Simulation summary

crystal & case & method & remark & defect-induced shift in the Si 2p binding energy of the same atom [eV] \\
\hline
Si$_{4}$O$_{5}$N$_{2}$ layer on the (001) surface of silicon & Si atom (bonded to 1 H at 1.53 Å, 1 O at 1.64 Å and 2 Si at 2.35 to 2.38 Å; 2.2 Å from the defect's centre; 1.0 Å into the Si from the interface) at a regular Si-Si bond with added F (charge 0; spin moment 1 μB; 0.9 Å into the Si from the interface) in a stack & PBEsol ΔSCF on HSE06 geometries & atoms' shifts narrowly missed their lab check; one small model of the interface; the mean of any spin-split line; a bond of the stack has broken; the frozen core made Si's shifts 12% too large in test molecules & -0.20 \\